a Ga dangling bond (backed by two As and one O) near the interface of Al2O3 on Ga-terminated GaAs(001) (0.8 Å into the GaAs from interface 1, the upper cation-terminated (001) face of GaAs against Al2O3, total charge 0, reaction: among the atoms of Ga-H + HF, a step that breaks Ga-H, Al-O, Al-O, O-Al and F-H and forms Ga-O, O-Al, O-Al, Al-F, Al-F, Al-O, Al-O and H-H) was studied in r2SCAN+rVV10 (remark: one path at one site in one model; a more direct path may be much lower; not checked against measurements), where its ΔETS relative to a lone neutral passivated DB and HF gas equals 0.63 eV.